Formula & Symmetry & Case & Theory & Result \\
\hline
AgH4MoNSe4 & I-4 & - & HSE06+D3 & computed smallest direct gap 1.927 eV \\
AsAuTe₄ & C2/m & - & DFT (PBEsol) & mean atomic volume 26.1 Å³/atom \\
CGe₃PbSi₃ & Amm2 & +1.5% biaxial strain in the (010) plane & DFT-LDA & computed band gap 0.00 eV \\
ordered CaTe₀.₂Se₀.₈ & Immm & at 1 GPa & r2SCAN meta-GGA & static dielectric constant κ 11.2 \\
AuCsS & Cmcm & - & r2SCAN meta-GGA & unit-cell parameter a 7.041 angstrom; lattice parameter b 8.511 angstrom; lattice constant c 6.803 angstrom; ρ 5.897 g/cm^3; ⟨d_NN⟩ 2.733 angstrom \\
Mg5Co & P4/mmm & - & DFT (PBEsol) & computed band gap 0.00 eV \\
hcp Co & P63/mmc & -2% uniaxial strain along [1-100] & DFT (PBEsol) & strain averaged over the two transverse directions 0.607 % \\
HfTa2C2 & Immm & - & DFT-LDA & D(E) averaged from about 0.4 eV below to about 0.4 eV above E_F 0.314 states/eV per atom \\